| compound | space group | theory | remark | formation energy referenced to the R3m phases of HgZn3S3Te and HgZn3S3Se [meV per atom] |
|---|---|---|---|---|
| monoclinic Zn6Hg2S6TeSe | Pm | SCAN+rVV10 | doubtful: it includes the strain energy of another functional's geometry | 0.095 |